Compound & Space group & Theory & E$_{form}$ [eV atom⁻¹] \\
\hline
TlPuV2O8 & C2/m & r²SCAN & -2.47 \\
Cu$_2$IrIn & P4/mmm, No. 123 & r²SCAN & -0.05 \\
Cs$_2$BaPbSb$_2$ & Pmc2$_1$, No. 26 & r²SCAN+rVV10 & -0.77 \\
ZrTaNb2 & Fm-3m & r²SCAN & 0.09 \\
Rb$_2$GeTe$_3$O$_{12}$ & R$\bar{3}$m, No. 166 & r²SCAN & -1.43 \\
LiBaCeO$_3$ & Cmcm, No. 63 & r²SCAN+U & -3.03 \\
C$_{18}$H$_{20}$N$_6$O$_6$ & P$\bar{1}$, No. 2 & r²SCAN+rVV10 & -0.16 \\
VCuZn$_3$ & C2/m, No. 12 & r²SCAN & -0.02 \\
Rb$_2$SnBr$_2$Cl$_4$ & I4/mmm, No. 139 & r²SCAN+rVV10 & -1.68 \\
Hf$_2$RuCu & P4/mmm, No. 123 & r²SCAN & -0.46 \\
Nb2Ru5GeB2 & P4/mbm & r²SCAN & -0.56 \\
Na$_2$C$_6$O$_6$S$_2$Cl$_4$·2H$_2$O & P2$_1$/c, No. 14 & r²SCAN+rVV10 & -0.90 \\
Mg$_3$PtAg$_2$ & P$\bar{3}$m1, No. 164 & r²SCAN & -0.45 \\
Zr$_4$SnSb$_7$ & Pm, No. 6 & r²SCAN & -0.62 \\
C$_{18}$H$_{10}$F$_8$N$_2$O$_2$ & C2/c, No. 15 & r²SCAN+rVV10 & -0.50 \\
Pd6PtCu5 & Cmmm & r²SCAN & -0.09 \\
TaNbRuRh & I$\bar{4}$m2, No. 119 & r²SCAN & -0.35 \\
AuP$_2$ & Cmmm, No. 65 & r²SCAN & -0.08 \\
Zn6InGa2 & P4/mmm & r²SCAN & 0.06 \\
Ag5BiTe6 & C2/m & r²SCAN+rVV10 & -0.06 \\
AcInTe$_2$ & R$\bar{3}$m, No. 166 & r²SCAN+rVV10 & -1.22 \\
Y$_2$Rh$_3$Sb & P6$_3$/mmc, No. 194 & r²SCAN & -0.91 \\
BaSr3Ag4 & Pm & r²SCAN & -0.28 \\
La11Rh4Ag9 & Cmmm & r²SCAN & -0.45 \\